With HSE06 ΔSCF on r2SCAN geometries, we obtain for an O atom (neighbours Ga at 1.84 Å (which has 4 O), Zn at 1.94 Å (4 O), In at 2.08 Å (5 O); 3.29 Å from the defect) at an O vacancy (charge 0; the missing O was bonded to 1 In, 1 Ga and 1 Zn; nearest metals Zn at 1.6 Å, Ga at 1.8 Å, In at 2.5 Å, Zn at 2.6 Å and In at 3.1 Å) in InGaZnO4 in a low-density amorphous state at 5.24 g/cm³ (remark: not checked against measurements; a learned potential made the glass) a core-level O 1s binding-energy shift (relative to its element's mean in the defect-free film) of -0.13 eV.